Compound & Space group & Case & Theory & Remark & Result \\
\hline
Ag2 Cd1 S4 Si1 & Pmn2$_1$ & Bi-on-S substitution (Bi$_\text{S}$) (site 1 of 3), sublattice concentration 1/16 & DFT (r2SCAN) & - & unit-cell edge length a 7.621 Å; unit cell dimension b 7.139 Å; c lattice constant 6.694 Å; mean shortest interatomic distance from the doping site 2.619 Å; lattice volume change on a per-atom basis 2.305 % \\
Ag2 Cl3 Na1 & I4/mmm & - & hybrid DFT (HSE06) & - & unit-cell edge length a 3.974 Å; c lattice constant 16.84 Å; density ρ 4.310 g/cc; mean nearest-neighbour (NN) spacing 2.798 Å; minimum atomic pair distance r$_{min}$ 2.795 Å \\
C3 N2 Ti6 & C2/m & - & DFT (r2SCAN) & - & unit-cell edge length a 5.278 Å; unit cell dimension b 9.106 Å; c lattice constant 5.237 Å \\
ordered Sc$_{0.75}$Al$_{0.25}$N & P2/m & neutral N vacancy (V$_\text{N}$) (site 5 of 6), 32-atom supercell, referenced to the pure elements & DFT (PBEsol) & - & formation enthalpy 4.0 eV \\
Cr1 Ge1 Mn2 S6 & R3 & - & DFT (PBEsol) & - & unit-cell edge length a 5.876 Å; c lattice constant 15.68 Å \\
Au1 Pd2 Rh1 Sc4 & R-3m & neutral Rh vacancy (V$_\text{Rh}$), 32-atom host supercell & HSEsol & - & average DOS within approximately ±0.4 eV of the Fermi level 0.489 states/eV per atom \\
ordered CdSe$_{0.2}$Te$_{0.8}$ & Imm2 & (1 0 0)-oriented surface, 9.1 Å slab & PBEsol+D3 & - & E$_{vac}$ − E$_{CBM}$ 3.8 eV \\
ordered Sn$_{0.25}$Ge$_{0.75}$S$_{0.5}$Te$_{0.5}$ & Pm & Al-on-Ge substitution (Al$_\text{Ge}$) (next to 1 S), sublattice concentration 1/12 & hybrid DFT (HSE06) & doubtful: it includes the strain energy of another functional's geometry & ΔE$_{sub}$ -0.3 eV \\
Mg5ZnIn2 & C2/m & - & DFT (r2SCAN) & - & average DOS within approximately ±0.4 eV of the Fermi level 0.361 states/eV per atom \\
P1 Ru1 Se1 & P2$_1$/c & (0 1 0)-oriented surface, 11.8 Å slab & MS1 & - & E$_{vac}$ − E$_{CBM}$ 4.6 eV \\
Ca2 Ga3 Ni2 & C2/m & (1 0 0)-oriented surface, 13.4 Å slab & MACE-MPA-0 (machine-learned potential) & - & specific surface energy 0.8 J m⁻² \\
Cd1 In1 Sb1 Se1 & - & slab model of the (11-20) surface, ca. 9 Å thick, in the ordered crystal's own setting, outermost Sb sites occupied by P & HISS+SOC & - & calculated lowest direct bandgap 1.910 eV \\
Hg1 Te6 Zn5 & P-4m2 & neutral Zn vacancy (V$_\text{Zn}$) (site 2 of 3), 24-atom supercell, referenced to the pure elements & SevenNet-0 (machine-learned potential) & - & formation enthalpy 1.8 eV \\
C4 Ta1 W2 Zr1 & P2$_1$/m & (0 1 0)-oriented surface, 4.7 Å slab & DFT (PBEsol) & - & electron work function 4.2 eV \\
Sb6S2Se4Te3 & P1 & neutral S vacancy (site 1 of 2), 30-atom cell, from the pure elements & HSE06+D3(BJ) & doubtful: it includes the strain energy of another functional's geometry & formation enthalpy 1.9 eV \\
TaRhCoZn & F-43m & neutral Zn vacancy, 32-atom cell, from the pure elements & r2SCAN+rVV10 & - & formation enthalpy 2.6 eV \\
C1 Mo1 V1 & P3m1 & (11-20)-oriented surface, 4.4 Å slab & HSEsol & doubtful: it includes the strain energy of another functional's geometry & specific surface energy 3.7 J m⁻² \\
CrGaB2O6 & R-3 & Zn substituting for B, 1 in 8 & DFT (PBEsol) & - & total magnetic moment per cell 11 μB; largest local magnetic moment (spin contribution) 2.720 μB \\
Al3 Sc2 Zn1 & P6$_3$/mmc & (10-10)-oriented surface, 4.6 Å slab & DFT (r2SCAN) & - & electron work function 3.7 eV \\
Cr6 Ta7 & R-3m & - & MACE-MPA-0 (machine-learned potential) & without LO-TO splitting & ω$_{max}$(Γ) 250 cm^-1 \\
IrCoAl2 & P4/mmm & (110) surface, 6.2 Å film & DFT (r2SCAN) & - & electron work function 5.0 eV \\
Co1 In1 Sc2 & P4/mmm & (1 1 0)-oriented surface, 8.9 Å slab & DFT (PBEsol) & - & specific surface energy 1.4 J m⁻² \\
hexagonal FeGe & P6/mmm & Re substituting for Ge (site 2 of 2), 1 in 18 & DFT (PBEsol) & - & average DOS within approximately ±0.4 eV of the Fermi level 0.863 states/eV per atom; spin polarization near the Fermi level -45.38 %; total magnetic moment per cell 22.63 μB; largest local magnetic moment (spin contribution) 1.449 μB \\
CsGaBr4 & Pnma & - & DFT (r2SCAN) & - & calculated lowest direct bandgap 4.030 eV \\
Hf2 Si4 Ti3 & P2$_1$/c & - & hybrid DFT (HSE06) & - & average DOS within approximately ±0.4 eV of the Fermi level 0.445 states/eV per atom \\
Al2 O1 Sc6 & Fm-3m & S-on-O substitution (S$_\text{O}$), sublattice concentration 1/4 & DFT (r2SCAN) & - & ΔE$_{sub}$ 3.3 eV \\
Hf2 S3 Se3 Ta1 & R3 & nanosheet, 2-layer slab & r2SCAN+rVV10 & doubtful & electron work function 5.0 eV \\
Cu1 Ga1 Y2 & Fm-3m & (1 1 0)-oriented surface, 7.4 Å slab & DFT (PBEsol) & - & specific surface energy 1.2 J m⁻² \\
Au6 Cu1 & P4/mmm & neutral C at an interstitial site (C$_\text{i}$), 28-atom supercell, Cu-rich conditions & r2SCAN+D3(BJ) & doubtful & formation enthalpy 3.6 eV \\
Nb2 S1 & C2/m & - & r2SCAN+SOC & doubtful: it includes the strain energy of another functional's geometry & heat of formation -0.8 eV atom⁻¹ \\
zinc-blende AlN & - & Cr-on-Al substitution (Cr$_\text{Al}$), sublattice concentration 1/27 & hybrid DFT (HSE06) & doubtful: it includes the strain energy of another functional's geometry & ΔE$_{sub}$ 3.5 eV \\
Cu5 Pd4 & Immm & (0 1 0)-oriented surface, 8.0 Å slab & r2SCAN+SOC & - & electron work function 4.6 eV \\